According to PBE0-D3(BJ), the gas-phase reaction SnCl4(C2H4) → SnCl4 + C2H4 (remark: not checked against measurements; a ligand is only loosely held) has a bond dissociation enthalpy at 298 K of 10.1 kJ/mol and a reaction entropy at 298 K and 1 bar of 106 J/(mol K).

According to r2SCAN, a substitutional Sn impurity at the La site in hexagonal La$_2$O$_3$ (space group P-3m1) (in its lowest form at each charge) (remark: not checked against measurements) has a relaxation volume (charge -1, Fermi level at the valence band top) of 1.4 Å³, a relaxation volume (charge -1, Fermi level at the conduction band bottom) of 1.2 Å³, a slope of the formation energy with tensile biaxial strain in the (001) plane (charge -1, Fermi level at the valence band top) of -55 meV/% and a slope of the formation energy with tensile strain under uniaxial stress along [100] (charge -1, Fermi level at the valence band top) of -10 meV/%.

According to HSE06, a defect pair of the H interstitial and a substitutional Pd atom in diamond cubic Si (net spin 0 μB at charge +1 and 1 μB at charge 0) (remark: such energies were too low in their lab check) has a vertical emission energy if radiative (electron capture at charge +1) of 0.59 eV, a vertical photoionization energy (electron release from charge 0) of 0.83 eV, a vertical emission energy if radiative (hole capture at charge 0) of 0.31 eV and a vertical photoionization energy (hole release from charge +1) of 0.55 eV.

According to LAK with a full core hole on r2SCAN geometries, the O atom (of those within 4 Å) whose 1s level changes most at an O vacancy (charge +2) in amorphous In-Ga-Zn oxide (In:Ga:Zn = 4:1:1) (remark: such values missed their lab check; a learned potential made the glass; some sites include a lasting rearrangement of the glass) has an onset of the O K-edge absorption (where the cross-section reaches 0.25 Mb, with 1 eV broadening, calibrated to ZnO's measured peak, mean over 16 sites) of 531.36 eV, an onset of the O K-edge absorption (where the cross-section reaches 0.25 Mb, with 1 eV broadening, calibrated to ZnO's measured peak, lowest of 16 sites) of 530.02 eV, an onset of the O K-edge absorption (where the cross-section reaches 0.25 Mb, with 1 eV broadening, calibrated to ZnO's measured peak, highest of 16 sites) of 532.25 eV, a scatter (1σ) of the onset of the O K-edge absorption (over 16 sites) of 0.59 eV, an onset of the O K-edge absorption (where the cross-section reaches 0.25 Mb, with 1 eV broadening, calibrated to ZnO's measured peak, mean over the 3 sites where it's bonded to 2 In and 1 Ga) of 531.73 eV and an onset of the O K-edge absorption (where the cross-section reaches 0.25 Mb, with 1 eV broadening, calibrated to ZnO's measured peak, mean over the 3 sites where it's bonded to 2 In, 1 Ga and 1 Zn) of 531.34 eV.

According to r2SCAN+rVV10, an F atom (bonded to Cl; F-Cl 1.59 Å) of intact adsorbed ClF3 on bare α-Al2O3(0001) (coverage 0.73 per nm²) (remark: at best metastable, as a reacted form is lower) has a height above the adsorbate-free surface's top heavy atom of 2.4 Å.

At the rev-vdW-DF2//r2SCAN+rVV10 level, the reaction O(surface) + 2 HBr(g) → 2 Br(surface) + H2O(g) on Br-substituted anatase TiO$_2$(101), with 2.6 O/nm² of the initially bare surface replaced by 2 Br per O (1.16 nm² cell) (remark: not checked against measurements) shows a mean reaction energy (from zero up to this coverage) of -0.95 eV and a mean reaction energy (from 1.7 per nm² up to this coverage) of -1.03 eV.

According to PBEsol + Landauer transport, the bcc Ta(110) / Al-terminated θ-CuAl2(110) junction (listed from the bottom up, matched at 10:4 surface cells, strained by up to 1.4%, each crystal's close-packed rows turned from the last one's by 3°) (remark: the same calculation in r2SCAN missed its lab check on sharp joins of pure metals; an idealized interface; may not be converged; a lower structure may exist) has a specific resistance of 1.16 fΩ m², a mean electron reflection probability (incident from the lower Ta) of 71.1 %, a mean electron reflection probability (incident from the upper CuAl2) of 45.0 % and a Landauer conductance per area of 0.5016 ×10¹⁵ S/m².

According to HSE06, a defect pair of the H interstitial and a substitutional N impurity at the O site in rutile O$_2$Sn (charge +1, spin 1/2, about Cs symmetry, nucleus: O with 3 Sn at 2.06 to 2.07 Å, 2.93 Å from the atom with the most spin, mean of 2 alike) (remark: a lower, rearranged state exists) has an isotropic ¹⁷O hyperfine coupling a of -0.32 MHz, an axial ¹⁷O hyperfine coupling b (A∥ = a + 2b) of -1.61 MHz, a quadrupole coupling eQVzz/h of ¹⁷O of 6.43 MHz, a field-gradient asymmetry η of 0.12, a net spin on the atom (in its Voronoi cell) of 0.006 electrons and a net p spin on the atom (in its PAW sphere) of 0.005 electrons.

According to LDA, antipolar orthorhombic (Pbca) Hf0.75Zr0.25O2 with uncompensated vacancies on 3.12% of the O sites (stress-free, one quasi-random Hf24Zr8O62 cell) (remark: not checked against measurements) has an energy relative to the polar Pca21 phase of -19.6 meV per formula unit.

According to HSE06 (relaxed in HSE06), H interstitial in amorphous In-Zn-O (In:Zn = 5:1) (174-atom sample no. 4) (remark: a learned potential made the glass; the activation energy is too high, to judge by measurements) has a long-range migration barrier from the deepest site (charge +1) of 1.51 eV.

According to HSE06, O on N's site next to a vacancy of N in wurtzite AlN (space group P63mc) (charge -1, spin 1/2, about Cs symmetry, nucleus: Al with 4 N at 1.86 to 1.90 Å, 5.2 Å from the atom with the most spin, mean of 2 alike) (remark: the sign means little, as η is near 1) has a quadrupole coupling eQVzz/h of ²⁷Al of 2.38 MHz and a field-gradient asymmetry η of 1.

According to transition-state theory on r2SCAN+rVV10, the reaction RuO4 → RuO3* + O* at a full inhibitor layer of acetic acid (bound by AcOH → C2H3O2* + ½ H2; 7.6 per nm²), less one molecule per cell, on pristine Ru(0001) (1.57 nm² cell, gas at 10 Pa) (remark: not checked against measurements; the product can fall back, so it assumes a further step that takes 1 s; with estimated vibrations) has a log10 of the net rate per site in s⁻¹, ignoring competing reactions (150 °C) of -3.3, a log10 of the net rate per site in s⁻¹, ignoring competing reactions (250 °C) of -2.6 and a log10 of the net rate per site in s⁻¹, ignoring competing reactions (350 °C) of -2.1.

At the harmonic transition-state theory on RPBE//rev-vdW-DF2 level, the reaction cyclo[CH(SiH)CHCHCHCH]* → cyclo[CH(Si)CHCHCHCH]* + H* on Co/Si-terminated CoSi2(110) (remark: the saddle has no imaginary mode on a rigid slab) shows a log10 of the forward rate constant in s⁻¹ (200 °C) of 13.0, a log10 of the forward rate constant in s⁻¹ (300 °C) of 13.1, a log10 of the forward rate constant in s⁻¹ (400 °C) of 13.1 and a log10 of the backward rate constant in s⁻¹ (300 °C, per site at unit coverages) of 5.9.

According to PBEsol (partly with r2SCAN force constants) + T-matrix and Boltzmann transport, the H interstitial in zincblende AlP (space group F-43m) (charge +1, no free-carrier scattering, 1e20 defects/cm³) (remark: the same calculation in r2SCAN missed its lab check on dopants that give free carriers; the defect's scattering is probably a little low; rough, as an atom is too loosely held to be harmonic; rough, as it relaxed to another structure than r2SCAN's; that move may be an artifact of one k-point) has a mean phonon-defect scattering rate (1 THz) of 1.5 ns⁻¹, a mean phonon-defect scattering rate (1.5 THz) of 24 ns⁻¹, a mean phonon-defect scattering rate (2 THz) of 190 ns⁻¹, a mean phonon-defect scattering rate (3 THz) of 74 ns⁻¹, a mean phonon-defect scattering rate (4 THz) of 63 ns⁻¹ and a mean phonon-defect scattering rate (6 THz) of 71 ns⁻¹.

According to CCSD(T)//ωB97X-D3(BJ), the gas-phase dissociative electron attachment e⁻ + SiMe3(OH) → SiMe2(OH) + CH3⁻ (remark: not checked against measurements) has a thermochemical threshold energy at 0 K of 3.93 eV.

According to transition-state theory on ωB97M-V//r2SCAN+rVV10, the reaction [C2H3O2]* + Ru(EtCp)(NC4H4) → EtCp* + [C2H3O2]Ru(NC4H4) (Ru(EtCp)(NC4H4) = (ethylcyclopentadienyl)(pyrrolyl)ruthenium) at a full inhibitor layer of acetic acid (bound by AcOH + NH2* → C2H3O2* + NH3; 4.3 per nm²) on NH$_2$/NH-terminated amorphous Si$_3$N$_4$ (4.3 NH$_2$/nm², 4.3 NH/nm²) (1.16 nm² cell, gas at 10 Pa) (remark: not checked against measurements; from a constrained structure, not a true saddle; its edge-sharing tetrahedra may be unusually reactive; one patch of a glass that a learned potential made; the final products' energy is unknown; the slab has a lower form; with estimated vibrations) has a log10 of the net rate per site in s⁻¹, ignoring competing reactions (150 °C) of -57.8, a log10 of the net rate per site in s⁻¹, ignoring competing reactions (250 °C) of -47.1 and a log10 of the net rate per site in s⁻¹, ignoring competing reactions (350 °C) of -39.8.

According to ωB97M-V/SMD//B3LYP-D4 with no outer waters, the formation of [NbOF$_2$(OH)(H$_2$O)$_2$] and H$_2$O from [NbOF(OH)$_2$(H$_2$O)$_2$] and HF in aqueous solution (remark: not checked against measurements, and ωB97M-V/SMD's mean absolute error on binding constants is 8.1 log units) has a log10 of the equilibrium constant at 25 °C of 8.2 and a standard Gibbs energy of reaction at 25 °C of -46.6 kJ/mol.

At the PBEsol (partly with r2SCAN force constants) + T-matrix and Boltzmann transport level, a substitutional Cu impurity at the B site in zincblende BN (charge -2, no free-carrier scattering) (remark: the same calculation in r2SCAN missed its lab check on dopants that give free carriers; the defect's scattering is probably a little low; from a small supercell, whose images affect the defect strongly) shows a threshold defect concentration (lowering the lattice thermal conductivity at 300 K by 10%) of 3.3e+18 cm⁻³ and a threshold defect concentration (lowering the lattice thermal conductivity at 300 K by 50%) of 5.7e+19 cm⁻³.

According to r2SCAN, an O atom (bonded to 2 In and 1 Ga; 3.39 Å from the defect) at interstitial H (charge +1; as a hydroxyl; nearest metals Ga at 2.5 Å, Zn at 2.6 Å, In at 2.7 Å, In at 2.9 Å and In at 3.1 Å) in amorphous oxide with a metal composition of In:Ga:Zn = 3:1:1 (remark: such values missed their lab check; a learned potential made the glass) has a quadrupole coupling C_Q of ¹⁷O of 4.58 MHz and a field-gradient asymmetry η of 0.44.

At the r2SCAN+rVV10 level, one H2O molecule in low-density a-SiO$_2$ (at one cell's bottleneck, centred 3.12 Å from the nearest atom of the undisturbed glass, closest contact H to O 2.25 Å) (remark: the glass is a bond-switching model; a lower path may be missing) shows a length of the hop over the barrier of 3.6 Å, a largest net move of an atom of the glass in the hop over the barrier of 0.1 Å, a barrier of that single hop from its shallower side (at coarser settings) of 0.08 eV and a barrier of that single hop from its deeper side (at coarser settings) of 0.08 eV.

According to r2SCAN+rVV10, NF$_3$ adsorbed at the bare (-111) face of monoclinic HfO$_2$ (coverage 0.76 per nm², reacted: split into NO (with O from the surface, unbound) and 3 × F (on Hf), 3 F-N bonds opened) (remark: not checked against measurements; other products may be lower) has a reactive adsorption energy from the gas (negative if exothermic) of -6.27 eV.

According to r2SCAN on r2SCAN+rVV10 geometries, a surface Mo atom (bonded to O and 10 Mo, and to O of the adsorbate; 1.1 Å below the adsorbate-free surface's top heavy atom) beside intact adsorbed H2O on Mo(110), with half a layer of O in threefold hollows (2×1) (coverage 0.89 per nm²) has a Bader charge of Mo (ground state) of 0.50 e and a Bader charge of Mo (with the core hole, counting its charge) of 0.07 e.

At the rev-vdW-DF2//PBE0-D3(BJ) level, the gas-phase reaction Zn(iPr-amd)(C2H5) → ZnH(iPr-amd) + C2H4 (iPr-amd: N,N'-diisopropylacetamidinate) (remark: not checked against measurements) shows a reaction enthalpy at 298 K of 94.3 kJ/mol.

According to r2SCAN+rVV10//rev-vdW-DF2, dissociation of adsorbed Ir(cyclo[CCHCHCHCH])(C$_2$H$_4$)$_2$ into Ir(C$_2$H$_4$)$_2$* and cyclo[CCHCHCHCH]* on Ir(211) (remark: this method puts whole depositions too far uphill) has a reaction energy (each species adsorbed separately) of -0.10 eV.

At the rev-vdW-DF2 level, substitutional W on the S site in freestanding 2H-WS$_2$ monolayer shows a most stable charge with Fermi level in mid gap of 0.00 e.

According to RPBE//rev-vdW-DF2, the dissociation of adsorbed Ru(C2H5)Cl3 into adsorbed RuCl3 and C2H5 on the Al-terminated RuAl(100) surface (remark: this method puts whole depositions too far uphill; a bond is so stretched that an adsorbate may be little more than its pieces) has a reaction energy (each species adsorbed separately) of 0.06 eV.

At the LAK + a wind-force scattering model level, the jump of one host Pd atom into a neighboring Pd vacancy in PdAl (space group P213) (3 Å jump with fractional vector 0.2, -0.3, 0.5) (remark: the same calculation in r2SCAN missed its lab check; its sign is often wrong in transition metals) shows an electron-wind coefficient K, the wind's effective charge times the resistivity (negative if pushed along the electron flow) (current along the jump) of -247 μΩ cm.

According to LAK on r2SCAN geometries, an O atom (bonded to 3 In and 1 Zn at 1.87 to 2.27 Å) in amorphous In-Ga-Zn oxide (In:Ga:Zn = 4:2:3) (defect-free, quenched sample 1) (remark: such values missed their lab check; a learned potential made the glass) has a quadrupole coupling C_Q of ¹⁷O of 1.18 MHz.

According to HSE06 on r2SCAN geometries, an O atom (bonded to 1 In, 1 Ga and 1 Zn; 2.87 Å from the defect) at an O vacancy holding one H (charge +1; as H on metal; the missing O was bonded to 1 In and 3 Zn; nearest metals Zn at 2.0 Å, In at 2.1 Å, Zn at 2.4 Å, Zn at 2.5 Å and Zn at 3.4 Å) in amorphous oxide with a metal composition of In:Ga:Zn = 3:1:2 (remark: such values missed their lab check; a learned potential made the glass) has a quadrupole coupling C_Q of ¹⁷O of 5.58 MHz.

At the B2GP-PLYP-D3(BJ)//ωB97X-D3(BJ) level, the OH⁻ + SiF$_3$ fragmentation channel in DEA to gaseous SiF$_3$(OH) (remark: not checked against measurements) shows a thermochemical threshold energy at 0 K of 4.15 eV.

At the r2SCAN with HSE06 band edges level, a substitutional Pb impurity at the Ga site in hexagonal GaN (with the pure elements as reservoirs) (remark: not checked against measurements) shows a formation energy with Fermi level in mid gap of 3.65 eV and a most stable charge with Fermi level in mid gap of 1 e.

According to HSE06 on r2SCAN geometries, a Zn atom (bonded to 5 O; 1.57 Å from the defect) at an O vacancy (charge +2; the missing O was bonded to 2 In and 2 Zn; nearest metals Zn at 1.6 Å, Zn at 1.9 Å, In at 2.5 Å, In at 2.6 Å and Ga at 3.0 Å) in amorphous InGaZnO4 (cooled at 270 K/ps) (remark: such values missed their lab check; a learned potential made the glass; includes a lasting rearrangement of the glass) has a quadrupole coupling C_Q of ⁶⁷Zn of 24.1 MHz.